First-principles data

formula  symmetry  case  theory  remark  result
Al1 Cu2 Se4 Tl1  I-42m  -  PBEsol  -  lowest ω_opt(Γ) (< 0 if imaginary) 47.82 1/cm
ordered Ca₀.₂₅Sr₀.₇₅S  P4/mmm  -  LDA  -  volume per atom 24.9 Å^3/atom
K1 Lu1 Po2  P6₃/mmc  -  PET-MAD-S 1.6 (machine-learned potential)  -  stiffness matrix element C44 16.86 GPa; Poisson's ratio (Hill) 0.228; longitudinal wave velocity of the polycrystalline aggregate 2.791 km/s; polycrystalline transverse sound velocity 1.657 km/s; Debye temperature from elastic wave velocities 164.8 K
Be1 S1  P-3m1  -2% (0001) biaxial strain  HSE06+BSE  -  electron–hole binding energy of the lowest direct excitonic state 0.576 eV; optical gap (lowest bright exciton) 5.545 eV; n_BSE(589 nm) 2.341
Cs3RhF6  R-3  -  PBEsol  doubtful  electron effective mass 2.12 m_0
Au1 Bi1 F6  Fm-3m  -  MACE-MPA-0 (machine-learned potential)  without LO-TO splitting  highest Γ-point phonon frequency 459 1/cm
Cd6 Hg1 Se3 Te4  R3m  -  TM  doubtful: it includes the strain energy of another functional's geometry  formation enthalpy -0.35 eV atom⁻¹
Hg2 Mo1 O8 W1  C2  -  HSE06  -  calculated band gap Eg 3.48 eV